GGA-PBEsol gives orthorhombic LaPt (space group Cmcm) (crystal structure from r2SCAN, cell edges a, c, b in order of increasing length) a product of bulk resistivity and electron mean free path for current along a, with constant mean free path of 11.7 ×10⁻¹⁶ Ω m², a b-axis ρ₀λ figure of merit in the constant-mean-free-path approximation of 15.7 ×10⁻¹⁶ Ω m², a resistivity–mean free path product for transport along c, constant-λ approximation of 8.70 ×10⁻¹⁶ Ω m² and a ratio λ/⟨σ⟩ of mean free path to direction-averaged conductivity (constant λ) of 11.4 ×10⁻¹⁶ Ω m².